[r²SCAN+U] LiNiFeV2O8 (#1): average voltage for full Li extraction = 4.70 V, average binding energy of the Li atoms = 4.70 eV atom⁻¹, voltage averaged over the extraction of all lithium = 4.70 V